First-principles data

With PBEsol+DMFT, we obtain for a neutral Sn antisite on the Mn site in BaMn2Sn2 (#139) (supercell of 25 atoms) a maximum long-time d-shell magnetic moment in the paramagnetic phase of 3.576 Bohr magnetons and a largest equal-time local magnetic moment of any d shell of 3.694 Bohr magnetons. Calculations on Rh substituting for Cu in L12 AuCu3 (Pm-3m) (4.17% Rh) with HSE06 yield a density of states within about 0.4 eV of the Fermi energy of 0.229 states/eV per atom.